- CaSi (calcium monosilicide) in Cmcm, vacant calcium site paired with a nitrogen interstitial defect: r²SCAN (remark: not checked against measurements) formation energy relative to the most stable N site in the extreme Ca-rich limit, where a native defect has zero formation energy 2.82 eV, formation energy relative to the most stable N site in the extreme Si-rich limit, where a native defect has zero formation energy 0.24 eV, formation energy relative to the most stable N site, at the midpoint of the chemical potential range 1.53 eV